First-principles data

When ordered Ge0.2Si0.8 (R-3m) ((0001) plane strained biaxially by -1%) is calculated with PBE, the cell length c is 47.94 Å, the calculated density is 2.971 g/cm^3, the ⟨d_NN⟩ is 2.367 Å, the shortest Ge–neighbor distance in the first coordination shell is 2.385 Å and the distance from Ge to its farthest first-shell neighbor is 2.423 Å.